[HSE] TiRh3 in Pm-3m, -3% uniaxial strain along [111]: density of states within about 0.2 eV of the Fermi energy = 0.587 states/eV per atom, mean Fermi velocity ⟨vF⟩ = 5.680 10⁵ m/s, E(ε) − E(0) = 18.73 meV per atom, uniaxial tensile stress (negative in compression) = -14.83 GPa
[rSCAN] Rh2CuSi in P4/mmm: density of states within about 0.2 eV of the Fermi energy = 0.383 states/eV per atom, mean Fermi velocity ⟨vF⟩ = 4.941 10⁵ m/s
[rev-vdW-DF2] Ta3MoGe2C2 in P3m1: density of states within about 0.2 eV of the Fermi energy = 0.379 states/eV per atom
[GGA-PBEsol] TaPt in Pmma (remark: doubtful: the average over energy may be far from the value at the Fermi level itself, and can even change the other way): density of states within about 0.2 eV of the Fermi energy = 0.799 states/eV per atom
[SCAN] Sc2HfPt2 in P-3m1: density of states within about 0.2 eV of the Fermi energy = 0.479 states/eV per atom
[r²SCAN] Sn2AsI in R-3m, on the lattice of Pb2AsI: density of states within about 0.2 eV of the Fermi energy = 0.082 states/eV per atom
[GFN1-xTB (tight binding)] anti-CdI2-type dititanium monoxide in P-3m1: density of states within about 0.2 eV of the Fermi energy = 2.302 states/eV per atom, mean Fermi velocity ⟨vF⟩ = 0.797 10⁵ m/s
[HSE] Ba2MgIn3 in Cm: density of states within about 0.2 eV of the Fermi energy = 0.414 states/eV per atom
[r²SCAN] Ni5Ag in P4/mmm, on the lattice of Ni5Cu: density of states within about 0.2 eV of the Fermi energy = 1.064 states/eV per atom, spin polarization P close to the Fermi level = -75.40 %, maximum local spin moment = 0.775 μ_B
[LDA] SrCaCd2Sn2 in P3m1, on the lattice of SrCaZn2Sn2: density of states within about 0.2 eV of the Fermi energy = 0.092 states/eV per atom
[r²SCAN] ZrMoNbN3 in P3m1: density of states within about 0.2 eV of the Fermi energy = 0.504 states/eV per atom
[GGA-PBEsol] ScTa2Zn6 in P6/mmm: density of states within about 0.2 eV of the Fermi energy = 0.588 states/eV per atom, arithmetic mean of the Voigt and Reuss shear moduli = 86.47 GPa, Hill Young's modulus EH = 213.8 GPa, stiffness matrix element C11 = 254.8 GPa, stiffness matrix element C12 = 74.91 GPa, stiffness matrix element C13 = 81.60 GPa
[r²SCAN+SOC] BaAgZn2Ga in Imm2: density of states within about 0.2 eV of the Fermi energy = 0.427 states/eV per atom
[r²SCAN+rVV10] Rh2AgGe in P4/mmm: density of states within about 0.2 eV of the Fermi energy = 0.618 states/eV per atom, mean Fermi velocity ⟨vF⟩ = 3.001 10⁵ m/s
[r²SCAN+SOC] tungsten digermanide in I4/mmm, -0.75% uniaxial strain along [100]: density of states within about 0.2 eV of the Fermi energy = 0.221 states/eV per atom, mean Fermi velocity ⟨vF⟩ = 4.541 10⁵ m/s, E(ε) − E(0) = 0.816 meV per atom, uniaxial tensile stress (negative in compression) = -2.262 GPa
[r²SCAN] TaMoInC in P-3m1: density of states within about 0.2 eV of the Fermi energy = 0.503 states/eV per atom
[WC] Ti2Ru in P4/mmm: density of states within about 0.2 eV of the Fermi energy = 0.907 states/eV per atom
[r²SCAN+SOC] IrIn2 in C2/m, +1.5% biaxial strain in the (001) plane: density of states within about 0.2 eV of the Fermi energy = 0.456 states/eV per atom
[r²SCAN] Sc4PAs3 in Cmmm, -1.5% uniaxial strain along [010]: density of states within about 0.2 eV of the Fermi energy = 0.109 states/eV per atom, E(ε) − E(0) = 2.972 meV per atom, uniaxial tensile stress (negative in compression) = -3.224 GPa
[LDA (VWN)] BaCuInSi2 in I-4m2, on the lattice of BaCuAlSi2: density of states within about 0.2 eV of the Fermi energy = 0.212 states/eV per atom
[r²SCAN+rVV10] Ti3VC2Ga2 in P3m1: density of states within about 0.2 eV of the Fermi energy = 0.414 states/eV per atom
[HSE12+SOC] ordered BaZn0.5Cd0.5 in Fm-3m: density of states within about 0.2 eV of the Fermi energy = 0.603 states/eV per atom, mean Fermi velocity ⟨vF⟩ = 5.711 10⁵ m/s
[r²SCAN+D3(BJ)] TaNbSSe3 in P3m1: density of states within about 0.2 eV of the Fermi energy = 0.842 states/eV per atom
[HSE] 211 MAX phase Ta2AlC, -3% biaxial strain in the (11-20) plane: density of states within about 0.2 eV of the Fermi energy = 0.254 states/eV per atom, E(ε) − E(0) = 32.86 meV per atom, ⟨σ∥⟩ (tension positive) = -12.68 GPa
[GGA-PBEsol] Sr2CuPbTe4 in P2/m: density of states within about 0.2 eV of the Fermi energy = 0.596 states/eV per atom, arithmetic mean of the Voigt and Reuss shear moduli = 17.28 GPa, Hill Young's modulus EH = 44.53 GPa, isotropic Poisson ratio (VRH) = 0.288, longitudinal sound speed in the polycrystalline material = 3.067 km s⁻¹, transverse elastic wave velocity in the polycrystal = 1.673 km s⁻¹
[r²SCAN] In2Se in P-3m1, -1% biaxial strain in the (11-20) plane: density of states within about 0.2 eV of the Fermi energy = 0.290 states/eV per atom, mean Fermi velocity ⟨vF⟩ = 8.474 10⁵ m/s, E(ε) − E(0) = 1.127 meV per atom, ⟨σ∥⟩ (tension positive) = -0.672 GPa
[r²SCAN+rVV10] MoAlN2 in I41/amd: density of states within about 0.2 eV of the Fermi energy = 0.325 states/eV per atom
[HSE] Mo4CuAl3 in P3m1, on the lattice of Ti4CuAl3: density of states within about 0.2 eV of the Fermi energy = 0.606 states/eV per atom
[PBEsol+SOC] CeAu2Mg in Fm-3m (remark: doubtful: the average over energy may be far from the value at the Fermi level itself, and can even change the other way): density of states within about 0.2 eV of the Fermi energy = 2.049 states/eV per atom
[HSE12s+SOC] YScCu2Ge2 in P3m1: density of states within about 0.2 eV of the Fermi energy = 0.127 states/eV per atom
[SOGGA] C2GeSi7 in R3m: density of states within about 0.2 eV of the Fermi energy = 0.141 states/eV per atom
[HISS] Sc3PtO in Pm-3m: density of states within about 0.2 eV of the Fermi energy = 0.830 states/eV per atom